Formula; Space group; System; Method; Remark; Only stable charge state q [e]
B4C; Cm; Na in an interstitial position; r²SCAN with HSE06 band edges; "a lower state may be missing; the carriers may be the host's own; a further charge may be stable"; 1
zinc-blende AlAs; -; N at the As position; r²SCAN with HSE06 band edges; -; 0.00
romarchite (SnO); -; Ge at the Sn position; DD-RSH-CAM; this method missed its lab check; 0.00
rhombohedral Bi2Te3; R-3m; As at the Bi position; r²SCAN+rVV10 with HSE06 band edges; this method missed its lab check; 0.00
FeSi-type RuSi; -; O in an interstitial position; DD-RSH-CAM; "a further charge may be stable; a lower state may be missing; this method missed its lab check"; 0.00
zinc-blende InP; F-43m; Gd at the In position; HSE; -; 0.00
BN; F-43m; Ga at the B position; r²SCAN with HSE06 band edges; -; 0.00
CuAu-ordered Ga0.5Al0.5As; P-4m2; B at the Al position, an ordered alloy; DD-RSH-CAM; -; 0.00